Calculations on a lone Ti adatom on stepped Pd(111) at the B step (triangular microfacet) with transition-state theory on PBEsol (remark: the same calculation in r2SCAN+rVV10 missed its lab check on barriers; the adatom is metastable, as it's lower once it enters or rearranges the surface; the program warned about an electronic state) yield a terrace site-to-site jump frequency per path at 25 °C of 1.8e+10 s⁻¹, a terrace site-to-site jump frequency per path at 100 °C of 5.4e+10 s⁻¹ and a terrace site-to-site jump frequency per path at 250 °C of 1.9e+11 s⁻¹.
Calculations on a single Fe adatom at a densely packed step edge of Ir(100) with transition-state theory on PBEsol with r2SCAN+rVV10's prefactor (remark: the same calculation in r2SCAN+rVV10 missed its lab check on barriers) yield a terrace site-to-site jump frequency per path at 25 °C of 1.6e-05 s⁻¹, a terrace site-to-site jump frequency per path at 100 °C of 0.052 s⁻¹, a terrace site-to-site jump frequency per path at 250 °C of 510 s⁻¹ and a terrace site-to-site jump frequency per path at 400 °C of 83000 s⁻¹.
With transition-state theory on r2SCAN+rVV10, we obtain for an isolated Bi adatom at the A step of stepped Au(111) (square microfacet) (remark: this method missed its lab check on barriers; only a scale, as the barrier is under 3 kT) a terrace site-to-site jump frequency per path at 400 °C of 1.3e+11 s⁻¹.
Calculations on an isolated Hf adatom at the A step of stepped Co(0001) (square microfacet) with transition-state theory on RPBE (remark: the same calculation in r2SCAN+rVV10 missed its lab check on barriers; only a scale, as the barrier is under 3 kT) yield a terrace site-to-site jump frequency per path at 400 °C of 8.4e+10 s⁻¹.
With transition-state theory on RPBE with r2SCAN+rVV10's prefactor, we obtain for a single Pt adatom at a B step (with a triangular microfacet) of Os(0001) (remark: the same calculation in r2SCAN+rVV10 missed its lab check on barriers) a terrace site-to-site jump frequency per path at 25 °C of 2.9e+06 s⁻¹, a terrace site-to-site jump frequency per path at 100 °C of 4.4e+07 s⁻¹, a terrace site-to-site jump frequency per path at 250 °C of 9.6e+08 s⁻¹ and a terrace site-to-site jump frequency per path at 400 °C of 5.3e+09 s⁻¹.
With transition-state theory on PBEsol with r2SCAN+rVV10's prefactor, we obtain for a single Au adatom at a densely packed step edge of Al(100) (remark: the same calculation in r2SCAN+rVV10 missed its lab check on barriers) a terrace site-to-site jump frequency per path at 25 °C of 0.0030 s⁻¹, a terrace site-to-site jump frequency per path at 100 °C of 3.0 s⁻¹, a terrace site-to-site jump frequency per path at 250 °C of 8000 s⁻¹ and a terrace site-to-site jump frequency per path at 400 °C of 640000 s⁻¹.
With transition-state theory on r2SCAN+rVV10 with PBEsol's prefactor, we obtain for a single Fe adatom at an A step (with a square microfacet) of Hf(0001) (remark: this method missed its lab check on barriers; functionals disagree on its spin; the slab's magnetism may be an artefact; only a scale, as the barrier is under 3 kT) a terrace site-to-site jump frequency per path at 250 °C of 7e+11 s⁻¹ and a terrace site-to-site jump frequency per path at 400 °C of 1.2e+12 s⁻¹.
With transition-state theory on PBEsol, we obtain for Rh/Rh(111), single adatom at an A-type step with alternating Rh and Sn edge atoms (remark: the same calculation in r2SCAN+rVV10 missed its lab check on barriers; the added element's arrangement is assumed; the prefactor is assumed, and may be tenfold off) a terrace site-to-site jump frequency per path at 25 °C of 2e+10 s⁻¹, a terrace site-to-site jump frequency per path at 100 °C of 5.9e+10 s⁻¹ and a terrace site-to-site jump frequency per path at 250 °C of 2e+11 s⁻¹.